Calculated properties

r²SCAN on r²SCAN+rVV10 geometries run on bare Ru(0001), adsorbed product of the step Co(C5H5)(CO)* → Co(C5H5)* + CO* (earlier: CoCp(CO)2 dissociates at its bond to CO), coverage 0.99 per nm² (remark: not fully relaxed in its magnetic state; may be in another magnetic state; the product may have lower forms) finished: Φ_(surface+adsorbate) = 4.78 eV